When a neutral Al-on-Si antisite in NaAlSi [P4/nmm] (24-atom cell) is calculated with WC (remark: doubtful), the density of states within about 0.4 eV of the Fermi level is 0.184 states/eV per atom.
We ran HSE on ordered Sn0.5Ge0.5Se0.125S0.125Te0.75 [Cm] (remark: doubtful: it includes the strain energy of another functional's geometry) and found that its energy of mixing from Sn2Ge2STe3 and Sn2Ge2SeTe3 in the Pm structure is 0.033 meV/atom.
We ran r²SCAN on a neutral Sc-on-Hf antisite in MgSc2HfO6 [R3] (40-atom cell) and found that its mean outward shift of the defect site's first shell of neighbours is 0.032 Å and its largest shift of a host atom is 0.043 Å.
When a (100)-oriented LiAgMoO4 surface [I-4] (7.6 Å film) is calculated with r2SCAN+rVV10, the ionization energy is 7.02 eV.